According to harmonic transition-state theory on r²SCAN+rVV10//rev-vdW-DF2, the reaction IrF6* → IrF5* + F* on Ir(211) precovered with 6.4 CH3 per nm² (1.09 nm² cell) (remark: the same calculation in rev-vdW-DF2 missed its lab check on clean surfaces' barriers; may be too fast, as any rise to the separated fragments isn't counted) has a 200 °C forward rate constant, log10(k/s⁻¹) of 9.9, a 300 °C forward rate constant, log10(k/s⁻¹) of 10.4, a 400 °C forward rate constant, log10(k/s⁻¹) of 10.7 and a log₁₀ of the reaction probability per gas-surface collision at 300 °C, without blocking by the layer of 0.0.

According to harmonic transition-state theory on optB88-vdW//rev-vdW-DF2, the reaction HI* → H* + I* on Ru(0001) precovered with 2.5 acac per nm² (1.59 nm² cell, acac: acetylacetonate) (remark: the same calculation in rev-vdW-DF2 missed its lab check on clean surfaces' barriers; an adsorbed state may be short-lived; only a state on top of the layer, and a chemisorbed one may have been missed; the layer rearranges into a higher form than its reference, and a lower one may exist; a lower path, on which other bonds change too, may exist; the saddle is mainly another motion than the bond's breaking) has a 200 °C forward rate constant, log10(k/s⁻¹) of 7.5, a 300 °C forward rate constant, log10(k/s⁻¹) of 8.4 and a 400 °C forward rate constant, log10(k/s⁻¹) of 9.0.